{"formula": "B3 aluminum phosphide", "case": "+1% uniaxial strain parallel to [110]", "xc": "DFT-r2SCAN", "frequency of the lowest Γ-point optical mode (negative values denote imaginary frequencies) [cm^-1]": 436.1, "mean κ_lat (T = 300 K) [W/m-K]": 107.8, "average lattice thermal conductivity of the isotopically pure crystal at 300 K [W/m-K]": 107.8, "lab value": "unstrained AlP (zincblende, F-43m): thermal conductivity 0.9 W/(cm K)"}